r2SCAN+rVV10 gives the reaction Zn-O + H2O → Zn-OH + H-O of one molecule with one Zn-O bond in amorphous InGaZnO4 (at one 2.05 Å bond picked for a low transition state, with the attacked Zn bonded to 4 O, and the leaving O to 2 Ga and 2 Zn at angles of 99°, 113° and 126° to the bond, at the transition state) (remark: a learned potential made the glass; other bonds change too) a Bader charge of the attacked Zn of 1.31 e, a Bader charge of the leaving O of -1.34 e, a Bader charge of the molecule's O of -1.31 e and a Bader charge of the transferred H of 0.66 e. r2SCAN+rVV10 gives the reaction Zn-O + H2O → Zn-OH + H-O of one molecule with one Zn-O bond in amorphous Zn2SiO4 (at one 1.96 Å bond picked as typical, with the attacked Zn bonded to 4 O, and the leaving O to 1 Si and 2 Zn at angles of 113° and 121° to the bond, with the molecule beside it, before it reacts) (remark: a learned potential made the glass; other bonds change too) a Bader charge of the attacked Zn of 1.38 e, a Bader charge of the leaving O of -1.47 e, a Bader charge of the molecule's O of -1.32 e and a Bader charge of the transferred H of 0.66 e.